First-principles data

Crystal & Symmetry & Case & Method & Remark & Result & observed \\
\hline
tetragonal MgLa₂C₂ (magnesium lanthanum carbide) & I4/mmm & - & DFT (r2SCAN) & - & spectral reflectance at 589 nm 38.01 %; n(589 nm) 2.543; optical extinction coefficient at a wavelength of 589 nm 1.964; n(193 nm) 1.693; optical extinction coefficient at a wavelength of 193 nm 1.343 & - \\
Hf6CrSn2 & P-62m & - & DFT (LDA) & - & volume per atom 20 Å³ per atom & - \\
hexagonal AgBiC₂Zr₄ & P6̄m2 & - & DFT-PBEsol & - & volume per atom 18 Å³ per atom & - \\
monoclinic dibismuth tritelluride (Bi₂Te₃) & P2₁/m & - & DFT (r2SCAN) & - & strong-absorption onset (α = 10 μm⁻¹) 1.409 eV; spectral reflectance at 589 nm 57.67 %; optical extinction coefficient at a wavelength of 589 nm 2.957; n(193 nm) 1.146; optical extinction coefficient at a wavelength of 193 nm 1.103 & Bi2Te3 (phase not stated): refractive index 9.2 (mean over infrared transmission region) \\
hcp titanium & - & +6.75% shear strain between [0001] and [11-20] & rSCAN & doubtful: the average over energy may be far from the value at the Fermi level itself, and can even change the other way & average DOS within approximately ±0.2 eV of the Fermi level 1.014 states/eV per atom & - \\
cubic ordered In₀.₅Ga₀.₅P₀.₂₅As₀.₇₅ & F4̄3m & - & PET-MAD-S 1.6 (machine-learned potential) & - & enthalpy of formation -0.4 eV atom⁻¹ & - \\
cubic Ca₂NdRuO₆ (calcium neodymium ruthenium oxide) & Fm3̄m & - & PBEsol+SOC & doubtful & magnetic moment 0.1 μ_B/atom & - \\
tetragonal ordered In₀.₈Ga₀.₂N & I4̄ & +2.4% biaxial strain in the (001) plane, other dimensions held & GFN1-xTB (tight binding) & - & strain energy per atom 9.924 meV/atom; average in-plane stress (tensile positive) 3.873 GPa & - \\